According to DFT (r2SCAN), rhombohedral Bi9Lu6PbTe24 in R3m has a shear modulus of 12 GPa and a Young's modulus of 29 GPa.